Calculated properties

Formula & Symmetry & System & Method & Remark & Result & experiment \\
\hline
tetragonal Pd$_3$Be$_2$I (palladium beryllium iodide) & I4/mmm & (0 0 1) facet & RPBE & - & adsorption energy of H by RPBE 0.60 eV; adsorption energy of S by RPBE 1.66 eV; adsorption energy of H less that of S by RPBE -1.05 eV & - \\
tetragonal Al$_4$CON$_2$ & I$\bar{4}$2m & (1 0 1) facet & DFT (r2SCAN) & - & surface energy 2.7 J/m2 & - \\
tetragonal Ti$_2$W$_7$N$_{10}$ (titanium tungsten nitride) & I4/mmm & neutral point defect Vac$_\text{N}$, under nitrogen-rich conditions & DFT (r2SCAN) & - & formation energy 2.4 eV & - \\
tetragonal Na$_2$MgAl$_2$SiO$_4$(PO$_4$)$_2$ & I4$_1$/acd & - & hybrid DFT (HSE06) & - & computed least direct gap 7.30 eV & - \\
triclinic MnGa$_3$Nb$_{11}$WO$_{36}$ & P1 & (0 0 1) facet & DFT (r2SCAN) & - & surface energy 0.6 J/m2 & - \\
CsTa12Ge3C6Se6 & P-62m & - & DFT (r2SCAN) & - & bulk modulus 72 GPa & - \\
orthorhombic Ca$_2$Al$_2$O$_5$ (calcium aluminum oxide) & Ima2 & - & hybrid DFT (HSE06) & - & formation energy -3.1 eV/atom & Ca2Al2O5 (phase not stated): formation enthalpy -704 kcal/mol (298 K) \\
MgW6O12 & R-3 & (11-20) surface & DFT (r2SCAN) & - & adsorption energy of whole H2 in r2SCAN -0.34 eV & - \\
RbNa2LiSc4O8 & P63/mmc & (0001) surface & DFT (r2SCAN) & - & semilocal ionisation energy 1.09 eV; semilocal electron affinity -3.10 eV & - \\
Pt17Ge9 & Amm2 & (001) surface & DFT (r2SCAN) & - & surface energy 1.3 J/m2 & - \\
rhombohedral MgHfSe$_3$ (magnesium hafnium selenide) & R$\bar{3}$ & - & DFT (r2SCAN) & - & net magnetic moment 0.0 μB/atom & - \\
monoclinic InSbO$_2$F$_4$ & C2/m & - & r²SCAN+rVV10 & - & density 5.10 g/cm³; cohesive energy 4.01 eV/atom & - \\
rhombohedral K$_3$HgRu$_4$O$_{12}$ (potassium mercury ruthenium oxide) & R3 & - & DFT (r2SCAN) & - & density 5.27 g/cm³; cohesive energy 4.34 eV/atom; states at Fermi level 0.20 per eV per atom & - \\
Rb8WMo8Sb6TeO48 & P1 & (1-11) surface & DFT (r2SCAN) & perhaps lowered by a distortion & surface energy 0.7 J/m2 & - \\
orthorhombic SrSi(BO$_3$)$_2$ & Ibam & - & DFT (r2SCAN) & - & shear modulus 33 GPa; Young's modulus 87 GPa & - \\
BeGaB3O7 & P21/m & - & hybrid DFT (HSE06) & - & computed least direct gap 6.95 eV; computed band gap with spin-orbit coupling 6.80 eV; density 4.09 g/cm³; energy above competing phases 40 meV/atom & - \\